Calculated properties

| formula | symmetry | theory | result |
|---|---|---|---|
| CdCl6Ge | R-3, rhombohedral | DFT (PBEsol) | formation energy -0.89 eV/atom |
| In2O8Zn5 | I-4m2, tetragonal | DFT (r2SCAN) | volume 13.5 Å³/atom |